| crystal | case | functional | remark | theoretical V d in-gap level position (majority spin, mean) relative to the valence band maximum [eV] | theoretical majority-spin in-gap V d level, bottom relative to E_VBM [eV] | theoretical top of the majority-spin V d impurity band in the band gap, measured from the valence band maximum [eV] | occupancy of the majority-spin in-gap V d level [%] | share on V of the majority-spin V d level in the gap [%] |
|---|---|---|---|---|---|---|---|---|
| 4H-SiC (P63mc) with V on 6.25% of the Si sites (3.0×10²¹ cm⁻³) | periodic array of neutral dopants, site beside 4 C (quasi-cubic), at the undoped r2SCAN lattice, no spin-orbit coupling | TASK on r2SCAN geometries | not checked against measurements | 1.71 | 1.49 | 2.03 | 50 | 84 |